DFT results

We ran PBEsol+DMFT on Ti [P6/mmm] and found that its largest lasting moment of a d shell in the paramagnet is 0.125 μB, its largest instantaneous moment of a d shell is 1.696 μB and its mass enhancement of the quasiparticles is 1.214. When V2Ru3Ir3 [R-3m] (1 + 1 superlattice) is calculated with PBEsol+DMFT, the largest lasting moment of a d shell in the paramagnet is 0.130 μB, the largest instantaneous moment of a d shell is 1.829 μB and the mass enhancement of the quasiparticles is 1.159. When SrRhO (strontium rhodium oxide) [P42/mmc, No. 131] is calculated with PBEsol+DMFT, the largest lasting moment of a d shell in the paramagnet is 0.359 μB, the largest instantaneous moment of a d shell is 1.206 μB and the mass enhancement of the quasiparticles is 1.485. We ran PBEsol+DMFT on the Mn-Fe-Pt-Ni compound MnFePt2Ni4 [P-4m2, No. 115] ((2,2) superlattice) and found that its largest lasting moment of a d shell in the paramagnet is 3.633 μB and its largest instantaneous moment of a d shell is 3.785 μB. We ran PBEsol+DMFT on the Mn-Sn-Ni compound MnSnNi6 [P4/mmm, No. 123] ((1,1) superlattice) and found that its largest lasting moment of a d shell in the paramagnet is 3.369 μB and its largest instantaneous moment of a d shell is 3.569 μB. We ran PBEsol+DMFT on the La-Sm-Mn-Ga compound LaSmMn2Ga2 [P4mm, No. 99] ((1,1) superlattice) and found that its largest lasting moment of a d shell in the paramagnet is 3.007 μB and its largest instantaneous moment of a d shell is 3.310 μB. When NbWC2 (niobium tungsten carbide) [Pmm2, No. 25] ((3,3) superlattice) is calculated with PBEsol+DMFT, the largest lasting moment of a d shell in the paramagnet is 0.121 μB, the largest instantaneous moment of a d shell is 1.656 μB and the mass enhancement of the quasiparticles is 1.041. When Mn3Fe3Ge2 (manganese iron germanide) [Pmmm, No. 47] ((1,1) superlattice) is calculated with PBEsol+DMFT, the largest lasting moment of a d shell in the paramagnet is 2.587 μB and the largest instantaneous moment of a d shell is 2.954 μB. When the Sc-Co-Ga compound ScCo2Ga2 [I4/mmm, No. 139] is calculated with PBEsol+DMFT, the largest lasting moment of a d shell in the paramagnet is 0.138 μB, the largest instantaneous moment of a d shell is 1.425 μB and the mass enhancement of the quasiparticles is 1.300. We ran PBEsol+DMFT on the Hf-Co-Ni-Pt compound Hf4Co2NiPt [P-1, No. 2] ((2,2) superlattice) and found that its largest lasting moment of a d shell in the paramagnet is 0.146 μB, its largest instantaneous moment of a d shell is 1.424 μB and its mass enhancement of the quasiparticles is 1.115. When Co2TeSeS2 [Pm, No. 6] ((1,1) superlattice) is calculated with PBEsol+DMFT (remark: doubtful: the result may owe much to the strain of another method's geometry), the largest lasting moment of a d shell in the paramagnet is 0.322 μB and the mass enhancement of the quasiparticles is 1.402. When palladium silicide [Fm-3m, No. 225] is calculated with PBEsol+DMFT, the largest lasting moment of a d shell in the paramagnet is 0.024 μB, the largest instantaneous moment of a d shell is 0.757 μB and the mass enhancement of the quasiparticles is 1.025. We ran PBEsol+DMFT on the Ru-Co-Cu-Ga compound RuCoCuGa [P4mm, No. 99] and found that its largest lasting moment of a d shell in the paramagnet is 0.607 μB, its largest instantaneous moment of a d shell is 1.527 μB and its mass enhancement of the quasiparticles is 1.696. When Mo4Fe [I4/m] is calculated with PBEsol+DMFT, the largest lasting moment of a d shell in the paramagnet is 1.639 μB and the largest instantaneous moment of a d shell is 2.268 μB. We ran PBEsol+DMFT on C11b TaNi2 and found that its largest lasting moment of a d shell in the paramagnet is 0.033 μB, its largest instantaneous moment of a d shell is 1.041 μB and its mass enhancement of the quasiparticles is 1.158. When NbVTe4 (niobium vanadium telluride) [P-3m1, No. 164] ((1,1) superlattice) is calculated with PBEsol+DMFT, the largest lasting moment of a d shell in the paramagnet is 1.111 μB, the largest instantaneous moment of a d shell is 2.182 μB and the mass enhancement of the quasiparticles is 1.685. When Zr2Fe [I4/mmm] is calculated with PBEsol+DMFT, the largest lasting moment of a d shell in the paramagnet is 0.625 μB, the largest instantaneous moment of a d shell is 1.770 μB and the mass enhancement of the quasiparticles is 1.594. When vanadium diselenide [R3m, No. 160] is calculated with PBEsol+DMFT, the largest lasting moment of a d shell in the paramagnet is 0.613 μB, the largest instantaneous moment of a d shell is 1.923 μB and the mass enhancement of the quasiparticles is 1.599. When vanadium antimonide [P6/mmm, No. 191] is calculated with PBEsol+DMFT, the largest lasting moment of a d shell in the paramagnet is 0.381 μB, the largest instantaneous moment of a d shell is 1.919 μB and the mass enhancement of the quasiparticles is 1.423. We ran PBEsol+DMFT on the Pt-Ni compound PtNi3 [P63/mmc, No. 194] and found that its largest lasting moment of a d shell in the paramagnet is 0.360 μB, its largest instantaneous moment of a d shell is 1.060 μB and its mass enhancement of the quasiparticles is 2.080. We ran PBEsol+DMFT on Ti2AlInN (titanium aluminum indium nitride) [P2/m, No. 10] ((1,1) superlattice) and found that its largest lasting moment of a d shell in the paramagnet is 0.098 μB, its largest instantaneous moment of a d shell is 1.559 μB and its mass enhancement of the quasiparticles is 1.161. When Cu3FeSe2S2 [Cmm2, No. 35] ((1,1) superlattice) is calculated with PBEsol+DMFT, the largest lasting moment of a d shell in the paramagnet is 2.237 μB and the largest instantaneous moment of a d shell is 2.616 μB. We ran PBEsol+DMFT on Mn5Fe [Cmmm] and found that its largest lasting moment of a d shell in the paramagnet is 0.742 μB, its largest instantaneous moment of a d shell is 2.178 μB and its mass enhancement of the quasiparticles is 1.895. We ran PBEsol+DMFT on the Nb-Pd compound NbPd [P4/nmm, No. 129] and found that its largest lasting moment of a d shell in the paramagnet is 0.147 μB, its largest instantaneous moment of a d shell is 1.760 μB and its mass enhancement of the quasiparticles is 1.132.